Simulation summary

non-crystalline Ga-Zn oxide of metal composition Ga:Zn = 1:2, Ga atom (bonded to 4 O; 2.85 Å from the defect) at interstitial H (charge +1; as a hydroxyl; nearest metals Ga at 2.4 Å, Zn at 2.5 Å, Zn at 2.6 Å, Zn at 2.8 Å and Ga at 2.9 Å) | HSE06 on r2SCAN geometries (remark: such values missed their lab check; a learned potential made the glass; includes a lasting rearrangement of the glass) | nuclear quadrupole coupling constant C_Q of ⁷¹Ga 10.2 MHz
AlIr (space group Pm-3m, #221), helium interstitial, preferred site, He with 1 neighboring Al, referenced to gas-phase He | DFT (r2SCAN) (remark: not checked against measurements; the real crystal is probably full of vacancies, unlike this ideal one) | heat of solution without zero-point correction 5.91 eV | ZPE-corrected solution energy 6.05 eV
initially bare Si0.5Ge0.5(100), with buckled dimers (p(2×2)), after adsorbing 8.2 H per nm², reaction 1/2 H2(g) → H(surface), 1.23 nm² cell | rev-vdW-DF2//r2SCAN+rVV10 (remark: r2SCAN+rVV10 missed its lab check on metals; a rebuilt layer, which a real surface needn't reach; one random arrangement of the alloy) | ΔEr averaged over coverage from 0 to this value -0.54 eV | mean differential reaction energy over the coverage step from 6.5 per nm² to this coverage -0.03 eV
the aqueous oxidation of the Si-Si bond of SiH(OSiH3)2-SiH3 (a cluster model of silicon's native oxide) by H2SO5, 3 further explicit waters, etchant at 1 mol/L, its parts already together, one-step oxidation | ωB97M-V/C-PCM//B3LYP-D4 (remark: this method missed its lab check) | Gibbs free energy barrier at 25 °C (largest rise from the reactants or any preceding minimum) 102.4 kJ/mol | log10 of the per-bond transition state theory rate in s⁻¹ at 25 °C with 1 M preformed etchant complex -5.1